1. the gas-phase ligand exchange MoO2Br2 + SiH2I2 → MoO2BrI + SiH2BrI: r²SCAN-D4//ωB97X-D3(BJ) (remark: not checked against measurements) activation enthalpy at 298 K (from separated reactants, singlet path) 96.1 kJ/mol
2. gas-phase reaction WO2(OiPr)2 → WO2(OH)(OiPr) + propene: PBE0-D3(BJ) (remark: not checked against measurements) activation enthalpy at 298 K (one step) 208.4 kJ/mol, activation entropy at 298 K and 1 bar (one step) 13 J/(mol K)
3. gas-phase reaction V(NiPr2)4 → VH(NiPr2)3 + iPrN=CMe2: PBE0-D3(BJ) (remark: not checked against measurements) activation enthalpy at 298 K (one step) 202.0 kJ/mol, activation entropy at 298 K and 1 bar (one step) -8 J/(mol K)
4. the gas-phase reaction AlMe3 + H2O → AlMe2(OH) + CH4: CCSD(T)//PBE0-D3(BJ) (remark: not checked against measurements; the reactants first form a complex; the barrier from the reactants' complex may be much higher) activation enthalpy at 298 K (one step, from separated reactants) -8.8 kJ/mol
5. gas-phase silylation SiH2Cl2 + SiH2Cl2 → SiH2ClSiHCl2 + HCl: r²SCAN-D4//ωB97X-D3(BJ) (remark: not checked against measurements) activation enthalpy at 298 K (from separated reactants, singlet path) 219.1 kJ/mol
6. the gas-phase reaction Be(OEt)2 → BeH(OEt) + MeCHO: ωB97M-V//PBE0-D3(BJ) (remark: not checked against measurements; the saddle lies below the separated products) activation enthalpy at 298 K (one step) 181.7 kJ/mol, Gibbs energy of activation at 298 K and 1 bar (one step) 184 kJ/mol, Gibbs energy of activation at 500 K and 1 bar (one step) 184 kJ/mol, Gibbs energy of activation at 700 K and 1 bar (one step) 183 kJ/mol
7. homogeneous gas reaction in which NbI5 and Si2H6 swap ligands to yield NbHI4 and SiH3SiH2I: ωB97M-V//ωB97X-D3(BJ) (remark: not checked against measurements) activation enthalpy at 298 K (from separated reactants, singlet path) 48.9 kJ/mol
8. gas-phase reaction MoF6 + HCOOH → Mo(HCOO)F5 + HF: CCSD(T)//ωB97X-D3(BJ) (ωB97X-V for some structures) (remark: the same calculation in ωB97M-V missed its lab check on activation energies; its basis overbinds saddles with such heavy atoms, so the barrier is probably too low) activation enthalpy at 298 K (from separated reactants, singlet path) 38.5 kJ/mol